{"compound": "YZnSn", "space_group": "No. 194", "method": "r²SCAN", "density [g/cm³]": 6.53, "energy above competing phases [meV/atom]": -63, "cohesive energy [eV/atom]": 3.64, "states at Fermi level [per eV per atom]": 0.15}
{"compound": "MoBO4", "space_group": "I41/amd", "method": "r2SCAN+U", "density [g/cm³]": 5.33, "energy above competing phases [meV/atom]": 40}
{"compound": "half-Heusler HfCoBi", "space_group": "No. 216", "method": "r2SCAN+rVV10", "density [g/cm³]": 12.91, "energy above competing phases [meV/atom]": -55, "cohesive energy [eV/atom]": 5.08}
{"compound": "Zr6N5", "space_group": "No. 12", "method": "r²SCAN", "density [g/cm³]": 7.06, "energy above competing phases [meV/atom]": 0, "cohesive energy [eV/atom]": 7.08, "states at Fermi level [per eV per atom]": 0.38}
{"compound": "SrAgAl3", "space_group": "No. 107", "method": "r²SCAN", "density [g/cm³]": 4.21, "energy above competing phases [meV/atom]": -4, "cohesive energy [eV/atom]": 3.39, "states at Fermi level [per eV per atom]": 0.34}
{"compound": "stannite Ag2CdGeSe4", "space_group": "I-42m", "method": "r²SCAN", "density [g/cm³]": 5.62, "energy above competing phases [meV/atom]": 10, "cohesive energy [eV/atom]": 2.97}
{"compound": "MgTiSb2F12", "space_group": "No. 143", "method": "r2SCAN+rVV10", "density [g/cm³]": 3.99, "energy above competing phases [meV/atom]": 47, "cohesive energy [eV/atom]": 4.54}
{"compound": "Mn2Al2HfON4", "space_group": "No. 166", "method": "r²SCAN", "density [g/cm³]": 6.15, "energy above competing phases [meV/atom]": 244, "cohesive energy [eV/atom]": 5.60}
{"compound": "ordered K0.5Na1.5C9F", "space_group": "No. 191", "method": "r²SCAN", "density [g/cm³]": 2.25, "energy above competing phases [meV/atom]": 82, "cohesive energy [eV/atom]": 6.38, "states at Fermi level [per eV per atom]": 0.23}
{"compound": "GdMnNi4", "space_group": "No. 216", "method": "r²SCAN", "density [g/cm³]": 9.02, "energy above competing phases [meV/atom]": 24, "cohesive energy [eV/atom]": 4.60, "states at Fermi level [per eV per atom]": 0.78}
{"compound": "Fe2Ga3N5", "space_group": "Cmc21", "method": "r²SCAN", "density [g/cm³]": 5.74, "energy above competing phases [meV/atom]": 30, "cohesive energy [eV/atom]": 4.60}
{"compound": "indium sesquioxide", "space_group": "No. 12", "system": "NM calculation", "method": "r²SCAN", "density [g/cm³]": 6.98, "cohesive energy [eV/atom]": 4.41, "measured": "In2O3 (Ia-3): density 7.12 g/cm³ (bulk), cohesive energy 4.49 eV per atom"}
{"compound": "Hg9Sc2Ge4F24", "space_group": "No. 147", "method": "r2SCAN+D4", "density [g/cm³]": 7.27, "energy above competing phases [meV/atom]": 12, "states at Fermi level [per eV per atom]": 0.06}
{"compound": "PdZn", "space_group": "No. 65", "method": "r²SCAN", "density [g/cm³]": 10.20, "energy above competing phases [meV/atom]": 40, "cohesive energy [eV/atom]": 3.34, "states at Fermi level [per eV per atom]": 0.26}
{"compound": "KNbO2", "space_group": "No. 194", "method": "r²SCAN", "density [g/cm³]": 5.39, "energy above competing phases [meV/atom]": 20, "cohesive energy [eV/atom]": 5.57}
{"compound": "ordered W0.5Mo0.5TeS", "space_group": "No. 31", "method": "r2SCAN+rVV10", "density [g/cm³]": 7.35, "cohesive energy [eV/atom]": 4.79, "states at Fermi level [per eV per atom]": 0.379}
{"compound": "vanadium hemicarbide", "space_group": "No. 136", "method": "r²SCAN", "density [g/cm³]": 5.72, "energy above competing phases [meV/atom]": 63, "cohesive energy [eV/atom]": 6.16, "states at Fermi level [per eV per atom]": 0.64, "measured": "V2C (hexagonal close-packed, P63/mmc): density 5.665 g/cm³"}
{"compound": "IrZnGa2", "space_group": "P42nm", "method": "r²SCAN", "density [g/cm³]": 9.31, "cohesive energy [eV/atom]": 3.96}
{"compound": "BaZnP2Se6", "space_group": "No. 4", "method": "GGA-PBEsol", "density [g/cm³]": 4.41, "energy above competing phases [meV/atom]": 55}
{"compound": "K2Na2BeP2", "space_group": "No. 166", "method": "r²SCAN", "density [g/cm³]": 1.68, "energy above competing phases [meV/atom]": 45, "cohesive energy [eV/atom]": 2.55}
{"compound": "Pt7I8Br6", "space_group": "Pnnm", "method": "r²SCAN", "density [g/cm³]": 6.29, "energy above competing phases [meV/atom]": 50, "cohesive energy [eV/atom]": 2.97}
{"compound": "RhSi", "space_group": "Pnma", "method": "r²SCAN", "density [g/cm³]": 7.96, "energy above competing phases [meV/atom]": -49, "cohesive energy [eV/atom]": 5.89, "states at Fermi level [per eV per atom]": 0.27, "measured": "density 8.071 g/cm³ (MnP type, X-ray density)"}
{"compound": "La2NiTiO6", "space_group": "No. 2", "method": "r2SCAN+U", "density [g/cm³]": 6.52, "energy above competing phases [meV/atom]": 17}
{"compound": "ScTi2W2MoC6", "space_group": "No. 194", "method": "r²SCAN", "density [g/cm³]": 8.99, "energy above competing phases [meV/atom]": 11, "cohesive energy [eV/atom]": 7.28, "states at Fermi level [per eV per atom]": 0.33}